When C diffusion along the Σ13 (510)[001] symmetric tilt grain boundary in fcc Cu is calculated with r2SCAN (remark: this method missed its lab check), the energy of the segregated solute minus that at its most stable site in bulk Cu is -1.01 eV.

When the aqueous cleavage of the Si-O bond of Si(CH3)(OH)2-OSiH3 (a cluster model of a low-k organosilicate) by water (helped by acetic acid) (3 additional explicit H₂O, etchant at 1 mol L⁻¹, associative reaction path) is calculated with ωB97M-V/SMD//B3LYP-D4 (remark: this method missed its lab check), the in vacuo electronic energy contribution to the free energy of activation at 25 °C is 20.0 kJ mol⁻¹, the continuum solvation correction ΔΔG_solv to the free-energy barrier at 25 °C is 17.6 kJ mol⁻¹, the ZPE contribution to ΔG‡ at 25 °C is -1.7 kJ mol⁻¹, the thermal enthalpy contribution to the Gibbs free energy of activation at 25 °C is -4.0 kJ mol⁻¹ and the −TΔS contribution to ΔG‡ at 25 °C is 62.8 kJ mol⁻¹.

We ran ωB97M-V/C-PCM//B3LYP-D4 on H3O⁺-assisted hydrolysis of Zr(OH)3–OZr(OH)3 (a cluster mimicking ZrO2) at the Zr–O bond in water (1 M etchant, no further explicit water, hydrolysis) (remark: this method missed its lab check; the metal has fewer neighbors than in many solids, so may react far more easily than its film; the metal may hold too few waters; with so few waters the barrier may be far off; ωB97M-V's barriers on metals are below measured ones; forms with a further bridge, which can be much lower, were left out) and found that its Δ‡G at 25 °C (greatest increase from the reactants or any preceding local minimum) is 98.2 kJ mol⁻¹ and its per-bond log10 TST rate (rate in s⁻¹) for 1 M etchant at T = 25 °C is -4.4.

We ran rev-vdW-DF2 on the band of the torsion of OH bonded to Si (mixed with the bend of OH bonded to Hf; the lower in wavenumber of 2 such; one mode per cell) at the reacting site after the step Hf-O-H* + GaMe3 → Hf-O-GaMe2* + CH4 (earlier: HfCl4 binds at O-H and loses Cl as HCl, then H2O replaces the grafted group's Cl with OH, releasing HCl (three times)) on α-cristobalite SiO2(101) with 4.9 single silanols per nm² (1.6 nm² cell) (remark: not checked against measurements; the product may have lower forms) and found that its IR intensity per cell from the dynamic dipole normal to the surface is 15 km/mol.

When one impact of a neutral 75 eV Ar atom on monolayer of MoS2 (incident along the normal, aimed at a point 0.1 Å from the highest atom, which is S, on a line that passes 0.10 Å from S at the top and 1.73 Å from Mo 1.6 Å below the top, slab at 0 K) is calculated with RPBE on r²SCAN geometries (remark: not checked against measurements; a longer run might end differently; one trajectory, not a mean), the ΔE from the pre-impact slab and free projectile to the relaxed slab and everything that left it, at rest is 5.08 eV.

We ran rev-vdW-DF2//r²SCAN+rVV10 on the etch step (*AsH)(*F)GaF2 → the surface without it + GaF3(g) (GaF3 leaving; once the site has reacted with 3 HF) on bare (110) surface of GaAs (simulation cell of 1.35 nm²) (remark: not checked against measurements) and found that its reaction energy ΔE with the products at infinite separation is 1.68 eV and its desorption energy of the gas-phase product is 1.66 eV.

When a 2-atom Fe cluster on monolayer MoTe2 (unreacted with the surface) is calculated with rev-vdW-DF2 (remark: the same calculation in r2SCAN+rVV10 missed its lab check; an atom lies within the surface; rests on an intact structure that is metastable against reacting with the surface), the E_upright/heaped − E_flat is -1.17 eV.

When GaSb (space group F-43m) doped with 2.7×10²⁰ cm⁻³ Si occupying 1.56% of the Sb sublattice (neutral dopant repeated periodically, cell clamped at the dopant-free r2SCAN+rVV10 lattice, SO coupling ignored) is calculated with LAK on r²SCAN geometries (remark: the same calculation in HSE06 missed its lab check), the calculated band gap change of the undoped host at the same hole concentration in a jellium background is -0.003 eV, the optical gap widening in a charged cell of the undoped host with as many holes and a uniform negative background is 0.317 eV, the Drude effective mass of the pure host with as many valence-band holes on a homogeneous negative background is 0.311 m₀ and the unscreened free-carrier plasma energy of the dopant-free host under p-type jellium doping to the same carrier concentration is 1.10 eV.

We ran r²SCAN on HSE06 geometries on the (Sc_Hf + V_O) complex in HfZrO4 (space group Pc, monoclinic) (polar orthorhombic phase, Hf and Zr in alternate (001) planes, charge +2, spin 1/2, on the O site with 2 Hf and 1 Zr at a mean 2.11 Å, about C1 symmetry, nucleus: O with 1 Hf at 2.06 Å, 1 Sc at 2.10 Å and 1 Zr at 2.20 Å, 2.72 Å from the atom with the most spin) (remark: in a test radical the isotropic part was over 25% off the all-electron value) and found that its isotropic hyperfine parameter a for ¹⁷O is -5.12 MHz and its uniaxial hyperfine constant b of the oxygen-17 nucleus (A∥ = a + 2b) is -5.44 MHz.

We ran ωB97M-V/SMD//B3LYP-D4 on the first intermediate in the aqueous cleavage of the Sc-O bond of Sc(OH)2(H2O)-OSi(OH)3 (a cluster model of a silicate of Sc) by H3PO4 (3 further explicit waters, etchant at 1 mol/L, a path on which the metal first binds the new group; at this point: with the bond whole and a new group other than water on the metal) and found that its bond order (Wiberg) of the Sc–O linkage to the departing fragment is 0.74, its central Sc atomic charge (IAO) is 1.37 e and its IAO charge on the leaving O is -0.97 e.

When a Zn atom (bonded to 4 O; 3.62 Å from the defect) at interstitial H (charge -1; as a hydroxyl; nearest metals Zn at 2.3 Å, Zn at 2.3 Å, Ga at 2.4 Å, Zn at 2.4 Å and Zn at 2.6 Å) in amorphous Ga-Zn oxide (Ga:Zn = 1:5) is calculated with r2SCAN (remark: not checked against measurements; a learned potential made the glass; it may ionize in a larger cell; metals trap two of the electrons, and in HSE06 such forms are almost never as stable as charge +1; without the cell's charged background, about 0.2 eV higher per unit of positive charge; with the core hole its sign may differ), the Zn 1s binding energy shift without final-state effects, relative to the Zn average in the defect-free film is -0.24 eV and the initial-state Zn 1s core-level binding energy shift relative to the same atom in the defect-free structure is 0.06 eV.

When an O atom (bonded to 2 In and 1 Ga; 3.78 Å from the defect) at an O vacancy holding one H (charge -1; as H on metal; the missing O was bonded to 4 In; nearest metals In at 2.1 Å, In at 2.2 Å, In at 2.3 Å, In at 2.4 Å and Ga at 2.7 Å) in a-In-Ga-O (cation ratio In:Ga = 2:1) is calculated with r2SCAN (remark: such values missed their lab check; a learned potential made the glass; it may ionize in a larger cell; metals trap two of the electrons, and in HSE06 such forms are almost never as stable as charge +1), the C_Q (e²qQ/h) of ¹⁷O is 5.84 MHz and the quadrupolar asymmetry is 0.45.

We ran binary-encounter-Bethe (BEB) theory on Hartree-Fock orbitals with an ωB97M-V threshold on gaseous Ga(vinyl)2 (name: divinylgallium) (remark: this method missed its lab check) and found that its peak electron-impact TICS is 13.1 Å².

When a bilayer of MoSiGeN4 (N-Ge-N-Mo-N-Si-N from the bottom) on MoSi2N4 in AbBcBbA BaAcAaB stacking (stacking listed bottom to top, anions in uppercase, layers strained to a common in-plane lattice constant) is calculated with HSE06-D3(BJ) on r²SCAN+rVV10 geometries (remark: not checked against measurements), the ΔV (top vacuum − bottom vacuum) is 656.3 mV.

We ran PBEsol on interstitial Hf (Hf_i) diffusion in θ-Al2O3 (path: the lowest for long-range travel along one line, charge +2) (remark: depends on the cell's size; a rival form or path lies close; not checked against measurements) and found that its volume of migration, defined as +∂Em/∂p is -5.7 Å³, its slope of migration energy vs. tensile biaxial strain in the (001) plane is -58 meV/% and its dE_m/dε (uniaxial stress ∥ [100], tensile ε > 0) is -111 meV/%.

When the point defect S_i in cubic Al (space group Fm-3m, cubic) (lowest-energy site, S coordinated by 4 Al, relative to gas-phase S2) is calculated with RPBE on rescaled r²SCAN geometries (remark: not checked against measurements), the energy of solution ΔE_sol (ZPE not included) is 1.36 eV and the solution energy with zero-point vibrational energy (ZPVE) evaluated at the r2SCAN level is 1.40 eV.

When an excess sulfur atom in a-TiN (one supercell, lowest-energy site, neighbors Ti 2.39, Ti 2.50, Ti 2.53, Ti 2.55, Ti 2.62, Ti 2.71 Å, no zero-point energy) is calculated with PBEsol on rescaled r²SCAN geometries (remark: not checked against measurements; a site's energy may be too low, if the glass itself settled; a most stable site has a host atom moved to another place, and a lower one may have been missed; a learned potential made the glass), the E_sol (most stable site, per atom, vs. triplet S2 gas) is -3.33 eV.

We ran RPBE//r²SCAN+rVV10 on the etch step *MoI + *I → MoI2(g) (the Mo is an adatom, and takes I from the terrace) on Mo(110) with 0.9 I per nm² on its terrace (1.12 nm² cell) (remark: not checked against measurements) and found that its reaction energy with the products still adsorbed is 0.17 eV.

When the reaction Rh(acac)(cod)* + O* → Rh(cod)* + CH3C(O)2CHC(CH3)O* on Rh(211) precovered with 7.9 O per nm² (1.78 nm² cell, acac: acetylacetonate, cod: 1,5-cyclooctadiene) is calculated with optB88-vdW//rev-vdW-DF2 (remark: the same calculation in rev-vdW-DF2 missed its lab check on clean surfaces' barriers; the layer rearranges into a higher form than its reference, and a lower one may exist; the clean surface's value is doubtful; the clean surface was searched harder than the layer; only an estimate, as no saddle converged; it binds differently on the clean surface; the clean surface's cell may differ in width), the change in transition-state energy from the clean surface, with both energies relative to the gas is 2.45 eV.

We ran r2SCAN on an O atom (bonded to 1 Ga and 2 Zn; 3.41 Å from the defect) at interstitial H (charge -1; as a hydroxyl; nearest metals Ga at 2.5 Å, Zn at 2.6 Å, Ga at 2.7 Å, Zn at 2.7 Å and Zn at 2.7 Å) in a-Ga-Zn-O (cation ratio Ga:Zn = 1:2) (remark: not checked against measurements; a learned potential made the glass; metals trap two of the electrons, and in HSE06 such forms are almost never as stable as charge +1; without the cell's charged background, about 0.2 eV higher per unit of positive charge; with the core hole its sign may differ) and found that its O 1s binding energy shift without final-state effects, relative to the O average in the defect-free film is -0.13 eV and its initial-state O 1s core-level binding energy shift relative to the same atom in the defect-free structure is -0.12 eV.

When the reaction Ru(C6H6)(chd)* → Ru(chd)* + C6H6* on Ru(10-15) precovered with 11.8 H per nm² (1.69 nm² cell, chd: 1,3-cyclohexadiene) is calculated with RPBE//rev-vdW-DF2 (remark: an adsorbate's ring lies on the surface, and has nearly left its metal; the reactant is unbound in this method, so this means little), the intrinsic activation energy of the surface step, from the adsorbed reactant is 0.38 eV.

When the reaction HCl* + O* → OH* + Cl* on Si/Ti-terminated Ti5Si3(0001) is calculated with harmonic transition-state theory on RPBE//rev-vdW-DF2 (remark: the program warned about an electronic state), the log10 of the reverse rate constant in s⁻¹ at 300 °C, per site at unit coverages is 2.5.

We ran CCSD(T)//ωB97X-D3(BJ) on the gas-phase dissociative ionization e⁻ + TaEtCl4 → TaCl4⁺ + C2H5 + 2 e⁻ (remark: not checked against measurements) and found that its 0 K thermochemical threshold energy is 9.39 eV.

When the second intermediate in the aqueous oxidation of the Al-As bond of AlCl2(H2O)-AsH2 (a cluster model of AlAs) by H2O2 (3 further explicit waters, etchant at 1 mol/L, multistep oxidation; at this point: with the bond whole and a new group other than water on the metal) is calculated with ωB97M-V/SMD//B3LYP-D4, the bond order (Wiberg) of the Al–As linkage to the departing fragment is 0.42, the central Al atomic charge (IAO) is 1.08 e and the IAO charge on the leaving As is 0.28 e.

We ran r2SCAN on Hf-doped GaAs (F-43m, 6.25% of Ga sites substituted, 1.4×10²¹ cm⁻³) (periodic dopants in charge state q = 0, undoped lattice parameters from r2SCAN) and found that its direction-averaged linear strain of the lattice at zero stress is 0.575 % and its linear lattice strain per unit dopant concentration is 4.19 Å³.

When the point defect Sr_Ga in GaP is calculated with r²SCAN with HSE06 band edges (remark: this method missed its lab check), the most positive thermodynamically stable charge state is 1 e and the lowest stable net charge is -1 e.

We ran r2SCAN on an O atom (bonded to 1 In and 3 Zn; 3.17 Å from the defect) at an O vacancy with one H 3.8 Å away (charge -1; as H on metal; the missing O was bonded to 1 In, 1 Ga and 2 Zn; the metals nearest to the vacant site are Zn at 1.6 Å, In at 1.6 Å, Zn at 2.1 Å, Zn at 2.4 Å and Ga at 2.9 Å) in a-InGaZnO (In:Ga:Zn = 1:1:4) (remark: not checked against measurements; a learned potential made the glass; it may ionize in a larger cell; metals trap two of the electrons, and in HSE06 such forms are almost never as stable as charge +1; without the cell's charged background, about 0.2 eV higher per unit of positive charge; with the core hole its sign may differ) and found that its O 1s binding energy shift without final-state effects, relative to the O average in the defect-free film is -0.03 eV and its initial-state O 1s core-level binding energy shift relative to the same atom in the defect-free structure is 0.13 eV.

We ran PBE0-D3(BJ)//ωB97X-D3(BJ) on the gas-phase dissociative electron attachment e⁻ + Sb(SMe)3 → Sb(SMe)2 + SMe⁻ (remark: not checked against measurements) and found that its 0 K thermochemical threshold energy is 0.74 eV.

When polar orthorhombic (Pca21) ZrO2 with Sc on 3.12% of the cation sites and V on 3.12% of the cation sites (cell relaxed to zero stress, single Zr30ScVO64 SQS, all units switched together via the tetragonal structure) is calculated with r2SCAN (remark: the same calculation in r2SCAN+rVV10 missed its lab check; probably an upper bound; real films switch at far lower fields), the intrinsic coercive field from the maximum slope of the switching path, forward is 8.3 MV/cm and the backward intrinsic coercive field (maximum-slope estimate from the switching path) is 8.1 MV/cm.

We ran PBE0-D3(BJ)/SMD//B3LYP-D4 on the aqueous cleavage of the Si-O bond of Si(OH)2F-OSi(OH)3 (a cluster model of SiO2) by F⁻ (4 further explicit waters, etchant at 1 mol/L, associative path) (remark: this method missed its lab check; the change with temperature is unreliable) and found that its per-bond log10 TST rate (rate in s⁻¹) for 1 M etchant at T = 80 °C is 3.1.

When an Ni atom inserted into amorphous In2O3 (q = +3 e, Fermi level in mid-gap, arithmetic mean over the global-minimum sites of the cells) is calculated with DD-PBE0 on r²SCAN geometries (remark: not checked against measurements; a learned potential made the glass), the solution energy with a gas-phase Ni atom as reference is -6.37 eV.

We ran rev-vdW-DF2 on the band of the antisymmetric N-C stretch of CH3 bonded to N (one mode per cell) at the reacting site after the step SiMe3(NMe2) → SiMe3* + NMe2* on bare AlN(10-10) (0.9 nm² cell) (remark: the product may have lower forms) and found that its mean internuclear distance r of the bonds taking part in the stretch is 1.450 Å.